[PW91] B2NP (#156): calculated energy gap = 0.00 eV
[optB88-vdW] NbO5P (#9) (remark: doubtful: the cell's symmetry or starting geometry may have kept it from a lower structure): hole effective mass (harmonic mean over directions) = 1.695 m_e
[LDA] CuGaO2 (#156), +0.5% biaxial strain in the (0001) plane: net magnetic moment μ = 0.00 μB/atom
[LDA] RuS4Ta (#14): N(E) within ~0.4 eV of E_F = 0.521 states/eV per atom
[PBEsol] LaLuO3 (#156), on the lattice of LaGdO3: calculated direct gap E_g,dir = 4.242 eV; vs measured: unstrained LaLuO3 (perovskite, Pnma): optical gap 5.6 eV
[HSE06] GeO4Si (#30): calculated direct gap E_g,dir = 5.415 eV
[PBEsol] MoReS4, freestanding sheet: work function = 4.50 eV
[HSE06+D3(BJ)-ATM] luzonite-type As4Ga3In, -1.2% biaxial strain in the (001) plane: calculated direct gap E_g,dir = 1.022 eV; vs measured: In0.25Ga0.75As (alloy, F-43m): band gap 1.18 eV (film, strained on GaAs, optical measurement)
[r2SCAN+rVV10] In3O6Sc (#146): average electron effective mass = 0.29 m_e
[r²SCAN] CuZr (Cm), +3% biaxial strain in the (010) plane: N(E) within ~0.2 eV of E_F = 0.939 states/eV per atom
[PBEsol] AlAsInP (#160), on the lattice of InGaPAs (remark: without LO-TO splitting): highest Γ-point phonon frequency = 378 cm⁻¹
[SevenNet-l3i5 (machine-learned potential)] Tl3BiF6 (Fm-3m): V/N = 23.5 Å³ per atom